Task: estimate the r2SCAN meta-GGA result for AgCuSnF6 [P-31c].
Answer: N(E_F) 0.29 per eV per atom

Task: estimate the r2SCAN meta-GGA result for Au4 In1 Sn12 [Im-3].
Answer: N(E_F) 0.44 per eV per atom